Simulation summary

Formula, Symmetry, System, Theory, Typical distance from Si to the nearest Si [Å], Typical distance from Si to the nearest V [Å], Typical distance from V to the nearest V [Å]
V3Si (trivanadium silicide), "Pm-3n, cubic", "random substitution of silicon by vanadium, 6.2 per 100 lattice sites, or 25% of the Si sites", PBEsol, 4.00, 2.59, 2.32